First-principles data

single Li atom adsorbed on a suspended 2H-MoS₂ monolayer by HSE06 hybrid DFT (remark: depends on the cell's size; not checked against measurements) -> binding energy of the free neutral atom to the sheet (positive if bound) 1.74 eV
interstitial Li inside the layer in free-standing monolayer 2H-MoTe2 by HSE06 hybrid DFT (remark: the same atoms are lower as another defect; not checked against measurements) -> binding energy of the free neutral atom to the sheet (positive if bound) 0.56 eV